DFT results

With PBE0-D3(BJ), we obtain for the gas-phase reaction Hf(SiH3)Cl3 → HfCl3 + SiH3 a Hf-L bond length in the reactant (L = leaving ligand, bound through Si) of 2.707 Å, a summed Wiberg-Mayer bond order to the departing ligand of 0.92, a relaxed force constant of the breaking bond of 120 N/m, a net charge on the dissociating ligand in the undissociated reactant from Bader analysis of -0.34 e and a vertical electronic dissociation energy (unrelaxed fragments) of 272 kJ/mol.